DFT results

Calculations on the (110) surface of TiTaMnIr (F-43m) (8.7 Å film) with rMS-RPBEl yield a work function of 4.5 eV.
With N12-SX, we obtain for the (010) orthorhombic RbNa2H3 surface (Immm, orthorhombic) (9.5 Å thick film) a theoretical band gap of 3.6 eV.
With PET-OMAD-S (machine-learned potential), we obtain for a neutral Y self-interstitial (Y(i)) in hexagonal Y6AlTe2 (P-62m, hexagonal) (relative to the pure elements, supercell of 27 atoms) a formation energy of 2.4 eV.
Calculations on trigonal Ba2Zn6In (P-3m1, trigonal) with SevenNet-l3i5 (machine-learned potential) yield a formation energy of -0.2 eV/atom.
Calculations on the (100) surface of AgAl3 (P4/nmm) (8.6 Å film) with LDA yield a work function of 4.3 eV.
With LDA, we obtain for Se substituting for O (next to 4 In) in In3AlO6 (P-6m2) (1 in 18) a theoretical widest gap near the Fermi level of 0.429 eV and a theoretical gap between filled and empty levels of 0.429 eV.
Calculations on monoclinic Ti5V3C2N2 (Cm, monoclinic) with r2SCAN yield a volume of 12 Å³/atom.
With PBEsol, we obtain for monoclinic Sr3Rh4Zn2 (C2/m, monoclinic) a theoretical band gap of 0.0 eV.
Calculations on the (010) monoclinic Sc5GaN6 surface (C2/m, monoclinic) (14.1 Å thick film) with HSEsol yield an electron affinity of 2.4 eV.
With LDA, we obtain for orthorhombic In5AlAs3Sb3 (Amm2, orthorhombic) a density of states within about 0.4 eV of the Fermi level of 0.372 states/eV per atom.
Calculations on triclinic CdZn2HgS3Se (P1, triclinic) with r2SCAN (remark: doubtful: it includes the strain energy of another functional's geometry) yield an energy of mixing from CdZn3S3Se and CdHg3S3Se in the Cm structure of 10.70 meV/atom.
Calculations on GaAl3AsPSb2 (Cm) with PBEsol yield a Vickers hardness (empirical estimate) of 5.302 GPa, a longitudinal speed of sound in a polycrystal of 5.161 km/s, a transverse speed of sound in a polycrystal of 2.913 km/s and an elastic Debye temperature of 329.5 K.
With HSE06, we obtain for orthorhombic TiSe2 (Pca2_1, orthorhombic) a density of 5.675 g/cm³, a mean distance to the nearest neighbour of 2.490 Å, a lattice constant a of 6.362 Å, a lattice constant b of 6.155 Å, a lattice constant c of 6.151 Å and a mean distance from Ti to its 7 nearest neighbours of 2.626 Å. In the lab, TiSe2 (hexagonal, P-3m1) shows a density of 5.26 g/cm³.
Calculations on the (11-20) hexagonal Ni3InBi surface (P-6m2, hexagonal) (4.3 Å thick film) with PBEsol yield a surface energy of 0.9 J/m2.
Calculations on the (100) surface of Mg3Hg2Se5 (I-4m2) (4.3 Å film) with HSE06 yield a surface energy of 0.3 J/m2.
Calculations on an Er dopant on a Sn site (site 1 of 3) in Sn$_{3}$Si$_{5}$ (Pm) (1 of 12 replaced) with PBEsol yield a substitution energy of 1.0 eV.
Calculations on a sheet of CaBiBS4 (C2/m) (1 layer) with TASK yield an ionization potential of 6.4 eV.
With PBEsol, we obtain for a neutral Sb vacancy (site 1 of 2) in Zr3Pd4Sb4 (I-42m) (33-atom cell, from the pure elements) a formation energy of 4.6 eV.
With r²SCAN+D3(BJ), we obtain for Bi substituting for In in Sc3InS (R-3m) (1 in 7) a density of states within about 0.4 eV of the Fermi level of 0.715 states/eV per atom.
Calculations on Ni substituting for Mn (NiMn) in tetragonal BaSrMn2O5 (P4/mmm, tetragonal) (on 1 of 8 sublattice sites) with r2SCAN (remark: not the ground state) yield a density of states within about 0.4 eV of the Fermi level of 0.182 states/eV per atom, a spin polarisation near the Fermi level of 75.40 %, a net spin moment of the cell of 28.99 μB and a largest spin moment on one atom of 3.402 μB.
Calculations on a sheet of BiSbTe3 (Pmn21) (1 layer) with vdW-DF-cx (remark: doubtful: it includes the strain energy of another functional's geometry) yield a formation energy of 0.0 eV/atom.
Calculations on a neutral vacant Ag site (VAg) (site 1 of 2) in rhombohedral Ag2TlBiCl6 (R3, rhombohedral) (30-atom supercell) with PBEsol (remark: doubtful) yield a net spin moment of the cell of 0.349 μB and a largest spin moment on one atom of 0.056 μB.
With HSE06@PBE, we obtain for tetragonal Cs2AgBiI5Br (I4mm, tetragonal) a theoretical band gap of 1.5 eV.
Calculations on Ti substituting for In in MgAg2InF7 (Imma) (1 in 4) with r²SCAN+D3(BJ)-ATM (remark: doubtful: the moment doesn't fit the electron count, so bands are partly filled on this k-mesh) yield a net spin moment of the cell of 0.889 μB and a largest spin moment on one atom of 0.642 μB.
Calculations on a neutral vacant N site (VN) in hexagonal Ca3FeN3 (P6_3/m, hexagonal) (relative to the pure elements, supercell of 28 atoms) with PET-OMat-S (machine-learned potential) yield a formation energy of 2.2 eV.
With PET-OMat-S (machine-learned potential), we obtain for orthorhombic Nb3V2Tl (Cmmm, orthorhombic) a shear modulus (Hill average) of 44.59 GPa, a Young's modulus (Hill average) of 121.6 GPa, a highest zone-centre vibration of the computed cell of 247.9 cm⁻¹, an energy of mixing from V5Tl and Nb5Tl in the Cmmm structure of 72.78 meV/atom, a Poisson's ratio (Hill average) of 0.364 and a longitudinal speed of sound in a polycrystal of 4.751 km/s.
With HSE06, we obtain for a neutral H interstitial in ScGaAlN3 (Cmc21) (24-atom cell) a theoretical widest gap near the Fermi level of 3.407 eV and a theoretical gap between filled and empty levels of 0.000 eV.
Calculations on orthorhombic Cd4Hg2SeSTe4 (C222, orthorhombic) with r2SCAN yield a transverse speed of sound in a polycrystal of 1.527 km/s and an elastic Debye temperature of 160.3 K.
With r2SCAN, we obtain for Pb substituting for Al in AgAlO2 (P63/mmc) (1 in 8) a lattice constant a of 2.951 Å, a lattice constant c of 12.45 Å, a mean distance from the doped site to its 6 nearest neighbours of 2.152 Å and a change in volume per atom of 6.747 %.
Calculations on the (100) surface of PtPd3Ni4 (I4/mmm) (9.4 Å film) with WC yield a density of states within about 0.2 eV of the Fermi level of 1.659 states/eV per atom, a spin polarisation near the Fermi level of -66.18 % and a largest spin moment on one atom of 0.866 μB.
Calculations on monoclinic Ga3AlP2As2 (Pm, monoclinic) with M11 yield a theoretical band gap of 5.9 eV.
With HSE06, we obtain for Sc substituting for Pt (ScPt) in 1T-PtSe2 (P-3m1, trigonal) (on 1 of 9 sublattice sites) (remark: doubtful: it includes the strain energy of another functional's geometry) a substitution energy of -2.6 eV.